{"formula": "Ti2Co6B", "sg": "Fm-3m", "case": "(111) surface, 8.4 Å film", "xc": "PBEsol+DMFT", "largest persistent d-electron local moment in the paramagnet [Bohr magnetons]": 0.495, "maximum instantaneous local moment of a d shell [Bohr magnetons]": 1.616, "effective mass enhancement": 1.744}
{"formula": "Sb2SnTe3Se2", "sg": "P1, no. 1", "xc": "HSE06+D3", "mean atomic volume [Å^3/atom]": 37.2}
{"formula": "Ta4NbW5(101)", "sg": "P4/mmm, no. 123", "case": "9.4 Å thin film", "xc": "DFT-PBEsol", "work function Φ [eV]": 4.06}
{"formula": "Cu2CdIn2Se5", "sg": "P1, no. 1", "case": "neutral Cd on the Cu site (site 1 of 2), 30-atom simulation cell", "xc": "DFT-HSE06", "calculated largest energy gap near the Fermi level [eV]": 0.637, "calculated E_LUMO − E_HOMO [eV]": 0.000}
{"formula": "Na2TcI6", "sg": "R-3", "case": "Se substituting for I, 1 in 24", "xc": "PET-OMAD-S (machine-learned potential)", "remark": "doubtful: it includes the strain energy of another functional's geometry", "energy of substitution [eV]": 0.36}
{"formula": "Ta3VB4", "sg": "Cm, no. 8", "xc": "RPA@r2SCAN", "formation enthalpy [eV per atom]": -0.83}
{"formula": "Heusler LiRhGa2", "case": "neutral Li on the Rh site, 64-atom simulation cell", "xc": "DFT-r2SCAN", "N(E) within ~0.4 eV of E_F [states/eV per atom]": 0.326}
{"formula": "SnSi3", "sg": "Pm, no. 6", "case": "neutral missing Sn atom (site 1 of 3), 24-atom simulation cell", "xc": "GAM", "N(E) within ~0.4 eV of E_F [states/eV per atom]": 0.163}
{"formula": "CrIr2(001)", "sg": "Cmcm, no. 63", "case": "6.4 Å thin film", "xc": "DFT-PBEsol", "N(E) within ~0.2 eV of E_F [states/eV per atom]": 0.941}
{"formula": "CrCu8(001)", "sg": "I4/mmm, no. 139", "case": "5.4 Å thin film", "xc": "MACE-MPA-0 (machine-learned potential)", "surface formation energy [J m⁻²]": 1.42}
{"formula": "Ga2AlP3", "sg": "Cm, no. 8", "case": "neutral missing P atom (site 4 of 6), 36-atom simulation cell", "xc": "DFT-HSE06", "calculated largest energy gap near the Fermi level [eV]": 1.032, "calculated E_LUMO − E_HOMO [eV]": 0.242, "total magnetization of the cell [Bohr magnetons]": 1, "largest local magnetic moment (spin contribution) [Bohr magnetons]": 0.147}
{"formula": "PdF4 (palladium tetrafluoride)", "sg": "Fdd2, no. 43", "case": "(100) facet, 11.5 Å thin film", "xc": "r2SCAN-L", "ionization energy [eV]": 8.63}
{"formula": "Ru8SiGe3", "sg": "Pm, no. 6", "xc": "PET-OMat-S (machine-learned potential)", "formation enthalpy [eV per atom]": -0.15}
{"formula": "YSc2ZrSb2(100)", "sg": "I4mm, no. 107", "case": "8.3 Å thin film", "xc": "SCAN+rVV10", "N(E) within ~0.2 eV of E_F [states/eV per atom]": 1.086}
{"formula": "Ti5S4", "sg": "I4/m, no. 87", "case": "Cl on the S site, site fraction 1/12", "xc": "DFT-PBEsol", "N(E) within ~0.4 eV of E_F [states/eV per atom]": 0.695}
{"formula": "VSnS4", "sg": "Pmn21, no. 31", "xc": "optB86b-vdW", "N(E) within ~0.4 eV of E_F [states/eV per atom]": 0.489, "spin polarization around the Fermi energy [%]": 59.06, "largest local magnetic moment (spin contribution) [Bohr magnetons]": 0.874}
{"formula": "Al2Ga2PAs2Sb", "sg": "P1, no. 1", "xc": "optB88-vdW", "electron effective mass m* [mₑ]": 0.07}
{"formula": "Ta2TiPt2Se10", "sg": "P1, no. 1", "case": "neutral missing Pt atom (site 1 of 2), 30-atom simulation cell", "xc": "HSEsol", "N(E) within ~0.4 eV of E_F [states/eV per atom]": 0.171}
{"formula": "SrScSb", "sg": "P4/nmm, no. 129", "case": "neutral missing Sr atom, 24-atom simulation cell", "xc": "optB88-vdW", "N(E) within ~0.4 eV of E_F [states/eV per atom]": 1.115}
{"formula": "SrIr2Si2", "sg": "P4/nmm, no. 129", "xc": "DFT-HSE06", "remark": "doubtful: it includes the strain energy of another functional's geometry", "formation enthalpy [eV per atom]": -0.89}
{"formula": "ZrGeO4 (zirconium germanate)", "sg": "C2/c, no. 15", "case": "Ir on the Ge site, site fraction 1/4", "xc": "vdW-DF2", "total magnetization of the cell [Bohr magnetons]": 1.001, "largest local magnetic moment (spin contribution) [Bohr magnetons]": 0.635}
{"formula": "FrGaP(100)", "sg": "Immm, no. 71", "case": "3.9 Å thin film", "xc": "HLE17", "ionization energy [eV]": 4.25}
{"formula": "Sr2CoAuN", "sg": "P4/mmm", "case": "Ga substituting for Au, 1 in 6", "xc": "DFT-r2SCAN", "a [Å]": 5.408, "c-axis lattice parameter [Å]": 3.525, "mean dopant–neighbour distance over the 14 closest atoms [Å]": 3.438, "per-atom volume change ΔV/V_0 [%]": 0.398}
{"formula": "FeIr2", "sg": "C2/c, no. 15", "case": "neutral C interstitial defect, 48-atom simulation cell", "xc": "r2SCAN+rVV10", "N(E) within ~0.4 eV of E_F [states/eV per atom]": 0.947, "total magnetization of the cell [Bohr magnetons]": 0.002, "largest local magnetic moment (spin contribution) [Bohr magnetons]": 3.179}
{"formula": "Cs3TlGa2O6", "sg": "C2/m, no. 12", "xc": "DFT-HSE06", "formation enthalpy [eV per atom]": -1.22}
{"formula": "BaNi3P2(100)", "sg": "C2/m, no. 12", "case": "6.6 Å thin film", "xc": "DFT-HSE06", "remark": "doubtful: it includes the strain energy of another functional's geometry", "surface formation energy [J m⁻²]": 0.83}
{"formula": "SrCa2Cu9", "sg": "C2/m", "case": "Ag substituting for Cu (site 2 of 3), 1 in 27", "xc": "DFT-PBEsol", "energy of substitution [eV]": 0.02}
{"formula": "YPtAuIn", "sg": "F-43m", "case": "Li substituting for Au, 1 in 8", "xc": "PET-OMat-S (machine-learned potential)", "energy of substitution [eV]": 0.02}
{"formula": "Zr3Ti2N5", "sg": "Immm, no. 71", "xc": "DFT-PBEsol", "mean atomic volume [Å^3/atom]": 10.8}
{"formula": "Ca4Ga2Al(10-11)", "sg": "R-3m, no. 166", "case": "8.7 Å thin film", "xc": "DFT-r2SCAN", "N(E) within ~0.2 eV of E_F [states/eV per atom]": 1.157}
{"formula": "CaSnZnCdO4", "sg": "Pm, no. 6", "xc": "DFT (LDA)", "remark": "doubtful: it includes the strain energy of another functional's geometry", "E_mix (ref. CaSnZn2O4 and CaSnCd2O4, both Pmm2) [meV atom⁻¹]": -39.27}
{"formula": "CaO2", "sg": "Pna21", "case": "(100) surface, 3.5 Å film", "xc": "DFT-HSE06", "E_vac − E_CBM [eV]": 1.68}